Computed values

PBEsol gives LiBeP in P4/nmm, #129 (uniaxial [001] strain of +0.75%) an average transverse strain of -0.095 %. HSE06 gives Zn2Mg2SeTe3 in R3m (-2% uniaxial strain along [11-20]) an average transverse strain of 0.584 %. r²SCAN predicts that In₃GaP₃Sb in R3m, #160 (uniaxial [1-100] strain of -3%) has an average transverse strain of 0.812 %. r²SCAN predicts that BeHgS₂ in P-4m2, #115 (uniaxial [001] strain of -2.25%) has an average transverse strain of 0.931 %. r2SCAN+D3(BJ) gives 3R-niobium diselenide in R3m, #160 (uniaxial [11-20] strain of -0.5%) an average transverse strain of 0.102 %. r²SCAN gives hexagonal Mn3Ge in P63/mmc (-2.25% uniaxial strain along [0001]) an average transverse strain of 0.407 %. r²SCAN predicts that tellurium trioxide in R-3c, #167 (uniaxial [0001] strain of -1.6%) has an average transverse strain of 0.703 %. PBEsol predicts that Cs₂Bi₂O₅ in P1, #1 (uniaxial [100] strain of -2.25%) has an average transverse strain of 1.297 %.